Simulation summary

[r2SCAN] Sr3LaH9 (P3m1): net magnetic moment = 0.0 μB/atom